Calculated properties

We ran SCAN+rVV10 on CrMgRbCsH6 (space group P3m1, trigonal) and found that its hole effective mass m_h* harmonically averaged over directions is 3.247 m_0 and its max. atomic spin moment m_s is 1.982 μB. When K3P (space group P6_3/mmc, hexagonal) is calculated with GGA-PBEsol, the E_f is -0.22 eV/atom. When NbScO4 (space group Cmcm, orthorhombic) is calculated with MACE-MPA-0 (machine-learned potential), the Voigt–Reuss–Hill shear modulus is 36.63 GPa, the E_Hill is 93.56 GPa, the highest Γ-point phonon frequency of the simulation cell is 861.8 cm^-1, the isotropic Poisson ratio (VRH) is 0.277, the isotropic aggregate V_P is 5.608 km s⁻¹ and the polycrystalline shear wave velocity is 3.114 km s⁻¹. When a sheet of ordered GaSe0.5S0.5 is calculated with vdW-DF-cx, the electron affinity (EA) is 3.87 eV. We ran EAM (force field) on AgCuPt3W (space group I4/mmm, tetragonal) and found that its polycrystalline shear wave velocity is 1.747 km s⁻¹ and its Debye characteristic temperature from elastic data is 238.2 K. When CoHfSi(100) (space group P4/nmm, tetragonal) (9.2 Å thin film) is calculated with r2SCAN meta-GGA, the E_surf is 2.63 J/m^2. We ran r²SCAN+D3(BJ)-ATM on Hf4SSe6Te (space group Cm, monoclinic) and found that its calculated minimum vertical band gap is 0.513 eV. We ran MACE-MPA-0 (machine-learned potential) on In3Au2Mg3Ge (space group Cm, monoclinic) (remark: doubtful: the cell and its end members may not have kept one structure) and found that its ΔE_mix vs. C2/m Mg3Au2Ge4 and C2/m Mg3Au2In4 is 5.967 meV atom⁻¹. When AuPd2Fe(110) (space group P4/mmm, tetragonal) (5.9 Å thin film) is calculated with EAM (force field), the E_surf is 1.49 J/m^2. We ran r2SCAN meta-GGA on Ca2N2I(010) (space group C2/c, monoclinic) (8.1 Å thin film) and found that its mean nearest-neighbour (NN) spacing is 2.093 Å, its slab thickness between the outermost nuclei is 7.557 Å and its minimum interatomic distance is 1.259 Å. When Al5InSbAs5 (space group Pmm2, orthorhombic) is calculated with r2SCAN meta-GGA, the hole effective mass m_h* harmonically averaged over directions is 0.370 m_0. When MoTaN2(11-20) (space group P-6m2, hexagonal) (4.3 Å thin film) is calculated with r²SCAN+SOC, the E_surf is 2.73 J/m^2.